DFT results

At the LDA level, Pt5Si4 (P21/m) shows a net magnetic moment μ of 0.00 μB/atom. According to r²SCAN+rVV10, Ge17Te2 (R-3m) has a net magnetic moment μ of 0.00 μB/atom. At the r²SCAN+rVV10 level, BaScPt3 (P-3m1) shows a net magnetic moment μ of 0.00 μB/atom. At the r²SCAN+rVV10 level, CsSc2S3 (P-3m1) shows a net magnetic moment μ of 0.00 μB/atom.